Computed values

YLaSiGeO7 (P1) (+1.2% biaxial strain in the (010) plane) was studied in GGA-PBEsol, where its strain-induced change in total energy equals 2.132 meV/atom and its mean biaxial stress (tension positive) equals 2.000 GPa. TiHfS<sub>4</sub> (P-3m1) (+1.2% axial strain in the [0001] direction) was studied in PBE+D3(BJ), where its strain-induced change in total energy equals 0.262 meV/atom and its longitudinal stress in uniaxial tension (+) or compression (−) equals 0.545 GPa. Within GGA-PBE, GaInPAs (Pmm2) (+1.2% axial strain in the [010] direction) is found to have a strain-induced change in total energy of 0.920 meV/atom and a longitudinal stress in uniaxial tension (+) or compression (−) of 1.055 GPa. Within SevenNet-l3i5+D3(BJ) (machine-learned potential), Mg<sub>2</sub>SSe (P3m1) (-1% axial strain in the [0001] direction) is found to have a strain-induced change in total energy of 0.398 meV/atom and a longitudinal stress in uniaxial tension (+) or compression (−) of -0.522 GPa. Ge<sub>2</sub>ZrTiO<sub>6</sub> (R3m) (+2.4% uniaxial deformation along [0001], cell otherwise fixed) was studied in optB88-vdW, where its strain-induced change in total energy equals 3.211 meV/atom and its longitudinal stress in uniaxial tension (+) or compression (−) equals 3.116 GPa. Co<sub>5</sub>RuZrGe<sub>6</sub> (Cmm2) ((010) biaxial strain, ε = +1.5%) was studied in MACE-MPA-0 (machine-learned potential), where its strain-induced change in total energy equals 6.315 meV/atom and its mean biaxial stress (tension positive) equals 4.733 GPa. ScYSi<sub>2</sub>O<sub>7</sub> (C2) ((001) biaxial strain, ε = +2.4%) was studied in PET-MAD-S 1.6 (machine-learned potential), where its strain-induced change in total energy equals 9.540 meV/atom and its mean biaxial stress (tension positive) equals 5.143 GPa. CuBiSeO (P4/nmm) (+0.8% axial strain in the [100] direction) was studied in GGA-PBE, where its strain-induced change in total energy equals 0.229 meV/atom.